{"compound": "C10H9N3O2S2", "space_group": "P-1", "method": "r²SCAN+rVV10", "first-neighbor distance r(C–S) [Å]": 1.67}
{"compound": "tetragonal Cu2 Mn1 S4 Tl1", "space_group": "#121", "method": "DFT (r2SCAN)", "first-neighbor distance r(Cu–S) [Å]": 2.29, "first-neighbor distance r(Mn–S) [Å]": 2.35, "first-neighbor distance r(Tl–S) [Å]": 2.57}
{"compound": "monoclinic Cr4 Cu3 In2 Se12", "space_group": "#12", "method": "DFT (r2SCAN)", "first-neighbor distance r(Cu–Se) [Å]": 2.38, "first-neighbor distance r(Cr–Se) [Å]": 2.53, "first-neighbor distance r(In–Se) [Å]": 2.70}
{"compound": "monoclinic Ba4 La1 O12 Pt3", "space_group": "#12", "method": "DFT (r2SCAN)", "first-neighbor distance r(Pt–O) [Å]": 1.97, "first-neighbor distance r(La–O) [Å]": 2.32, "first-neighbor distance r(Ba–O) [Å]": 2.72}
{"compound": "SrRhPdSnSb", "space_group": "P4/nmm", "method": "DFT (r2SCAN)", "first-neighbor distance r(Rh–Sb) [Å]": 2.58, "first-neighbor distance r(Rh–Sn) [Å]": 2.66, "first-neighbor distance r(Pd–Sb) [Å]": 2.71, "first-neighbor distance r(Sr–Pd) [Å]": 3.46}
{"compound": "RbCeTiSe4", "space_group": "P21/m", "method": "r²SCAN+rVV10", "first-neighbor distance r(Ti–Se) [Å]": 2.35, "first-neighbor distance r(Ce–Se) [Å]": 3.02, "first-neighbor distance r(Rb–Se) [Å]": 3.38}
{"compound": "triclinic C₈H₁₀Br₂N₆O₂Zn", "space_group": "#2", "method": "r²SCAN+rVV10", "first-neighbor distance r(N–H) [Å]": 1.01, "first-neighbor distance r(C–H) [Å]": 1.08, "first-neighbor distance r(C–O) [Å]": 1.24, "first-neighbor distance r(C–N) [Å]": 1.32, "first-neighbor distance r(Zn–N) [Å]": 2.03, "first-neighbor distance r(Zn–Br) [Å]": 2.42}
{"compound": "CaTi(SO4)3", "space_group": "R3c", "method": "DFT (r2SCAN)", "first-neighbor distance r(S–O) [Å]": 1.44, "first-neighbor distance r(Ti–O) [Å]": 1.94, "first-neighbor distance r(Ca–O) [Å]": 2.29}
{"compound": "tetragonal Ag3 Pd12 Ti1", "space_group": "#123", "method": "DFT (r2SCAN)", "minimum Pd–Pd interatomic distance [Å]": 2.71, "first-neighbor distance r(Ti–Pd) [Å]": 2.71, "first-neighbor distance r(Pd–Ag) [Å]": 2.79}
{"compound": "monoclinic Ga2 Ir1 Ti3", "space_group": "#15", "method": "DFT (r2SCAN)", "first-neighbor distance r(Ti–Ir) [Å]": 2.63, "first-neighbor distance r(Ti–Ga) [Å]": 2.66}
{"compound": "Cr2MnCo", "space_group": "P4mm", "method": "DFT (r2SCAN)", "first-neighbor distance r(Cr–Co) [Å]": 2.47, "first-neighbor distance r(Mn–Co) [Å]": 2.51, "minimum Cr–Cr interatomic distance [Å]": 2.56}
{"compound": "Ca(NH3)2(BH4)2", "space_group": "Pbcn", "method": "r²SCAN+rVV10", "first-neighbor distance r(N–H) [Å]": 1.02, "first-neighbor distance r(B–H) [Å]": 1.22, "first-neighbor distance r(Ca–H) [Å]": 2.37}
{"compound": "tetragonal C1 Hf2 In1 Zr1", "space_group": "#123", "method": "DFT (r2SCAN)", "first-neighbor distance r(Hf–C) [Å]": 2.25, "first-neighbor distance r(Zr–C) [Å]": 2.29, "first-neighbor distance r(Zr–In) [Å]": 3.18}
{"compound": "tetragonal Rh2 Si1 Zn1", "space_group": "#123", "method": "DFT (r2SCAN)", "first-neighbor distance r(Rh–Si) [Å]": 2.47, "first-neighbor distance r(Rh–Zn) [Å]": 2.67}
{"compound": "rhombohedral Cl1 La2 N1", "space_group": "#166", "method": "DFT (r2SCAN)", "first-neighbor distance r(La–N) [Å]": 2.56, "first-neighbor distance r(La–Cl) [Å]": 3.11}
{"compound": "triclinic C₁₇H₁₂Cl₂FeO", "space_group": "#2", "method": "r²SCAN+rVV10", "first-neighbor distance r(H–C) [Å]": 1.08, "first-neighbor distance r(C–O) [Å]": 1.23, "minimum C–C interatomic distance [Å]": 1.38, "first-neighbor distance r(C–Cl) [Å]": 1.72, "first-neighbor distance r(Fe–C) [Å]": 2.02}
{"compound": "CuZnP2O7", "space_group": "P-1", "method": "r²SCAN+U", "first-neighbor distance r(P–O) [Å]": 1.50, "first-neighbor distance r(Cu–O) [Å]": 1.94, "first-neighbor distance r(Zn–O) [Å]": 2.01}
{"compound": "hexagonal Dy1 Pd1 Sb1", "space_group": "#186", "method": "DFT (r2SCAN)", "first-neighbor distance r(Pd–Sb) [Å]": 2.76, "first-neighbor distance r(Dy–Pd) [Å]": 2.90}
{"compound": "TlSr4Fe2O9", "space_group": "Fmm2", "method": "r²SCAN+U", "first-neighbor distance r(Fe–O) [Å]": 1.90, "first-neighbor distance r(Tl–O) [Å]": 2.09, "first-neighbor distance r(Sr–O) [Å]": 2.50}
{"compound": "monoclinic Ga1 Sr8 Zn2", "space_group": "#12", "method": "DFT (r2SCAN)", "first-neighbor distance r(Sr–Zn) [Å]": 3.22, "first-neighbor distance r(Sr–Ga) [Å]": 3.38}
{"compound": "orthorhombic germanium dibromide", "space_group": "#64", "method": "r²SCAN+rVV10", "first-neighbor distance r(Ge–Br) [Å]": 2.81}
{"compound": "orthorhombic F5 Fe4 O3", "space_group": "#63", "method": "r²SCAN+U", "first-neighbor distance r(Fe–O) [Å]": 1.89, "first-neighbor distance r(Fe–F) [Å]": 2.01}
{"compound": "tetragonal Cu2 O8 Sm1 Sr2 Ta1", "space_group": "#123", "method": "r²SCAN+U", "first-neighbor distance r(Cu–O) [Å]": 1.96, "first-neighbor distance r(Ta–O) [Å]": 1.96, "first-neighbor distance r(Sm–O) [Å]": 2.46, "first-neighbor distance r(Sr–O) [Å]": 2.79}
{"compound": "hexagonal Cl6 O1 Yb4", "space_group": "#186", "method": "DFT (r2SCAN)", "first-neighbor distance r(Yb–O) [Å]": 2.22, "first-neighbor distance r(Yb–Cl) [Å]": 2.80}